| formula | case | method | remark | energy with respect to 0.25 SrTiO₃ + 0.75 PbTiO₃ in their perovskite phases [meV per formula unit] |
|---|---|---|---|---|
| Pb-alloyed SrTiO₃ perovskite with 6 Pb on the Sr sublattice per 8 formula units | one quasi-random realization, no residual stress | HSE06 on r2SCAN+rVV10 geometries | not checked against measurements | 31.7 |